First-principles data

1. Ge2STe (space group Cc), neutral S vacancy, 32-atom cell, from the pure elements: r2SCAN (remark: doubtful: it includes the strain energy of another functional's geometry) defect formation energy 1.57 eV
2. Ra2MgF6(1 0 0) (space group I4/mmm), film 8.2 angstroms in thickness: PBEsol calculated band gap 5.65 eV
3. Ag4Al3 (space group Cm): r2SCAN+D3(BJ) volume 16.1 Å³/atom
4. WNiAl(1 0 0) (space group Cmmm), film 8.1 angstroms in thickness: SOGGA work function 4.52 eV
5. TaW6 (space group I4/mmm): r2SCAN density of states within about 0.4 eV of the Fermi level 0.357 states/eV per atom
6. In2Ga2Al3As7 (space group Cm), neutral vacancy on the As sublattice (V_As) (site 2 of 7), supercell size: 56 atoms: r2SCAN+D3(BJ) (remark: doubtful: the moment doesn't fit the electron count, so bands are partly filled on this k-mesh) net spin moment of the cell 0.778 μB, largest spin moment on one atom 0.080 μB
7. MoSi2-type Au2Al (space group I4/mmm), Mn substituting for Al, 1 in 9: PBEsol lattice constant a 3.312 Å, lattice constant c 8.815 Å, mean distance from the doped site to its 14 nearest neighbours 2.927 Å, change in volume per atom -0.090 %
8. AgCd2AlS4(1 0 0) (space group I-42m), film 8.6 angstroms in thickness: PBEsol surface energy 0.68 J/m2
9. SrMgPdSi2 (space group I-4m2), neutral Pd vacancy, 25-atom cell, from the pure elements: PBEsol defect formation energy 2.33 eV
10. ThOI2 (space group R3m): r2SCAN+D3(BJ)-ATM mean electron mass 0.69 m_e
11. Ba5As2 (space group C2/c), Sr at the Ba position (Sr_Ba) (4-fold site), doped with 5% strontium: optB88-vdW density of states within about 0.4 eV of the Fermi level 0.949 states/eV per atom
12. Mg2Zr2Ti (space group I4/mmm), neutral vacancy on the Mg sublattice (V_Mg), supercell size: 65 atoms: r2SCAN mean outward shift of the defect site's first shell of neighbours -0.037 Å, largest shift of a host atom 0.167 Å
13. Sc2CoAl3 (space group P63/mmc), (10-10) surface, 13.6 Å film: r2SCAN mean distance to the nearest neighbour 2.667 Å, distance between the film's outermost nuclei 12.35 Å, shortest distance between two atoms 2.482 Å
14. HfTiZnN (space group Cmcm): optB86b-vdW density of states within about 0.4 eV of the Fermi level 0.449 states/eV per atom
15. Ba4PdCuZn2 (space group P-6m2): HSE06 density of states within about 0.4 eV of the Fermi level 0.718 states/eV per atom
16. MgCu6Al (space group P-6m2), neutral antisite Mg on the Cu sublattice (Mg_Cu) (site 2 of 2), 24 atoms per supercell, pure elements as reference: HSE06 (remark: doubtful: it includes the strain energy of another functional's geometry) defect formation energy 0.69 eV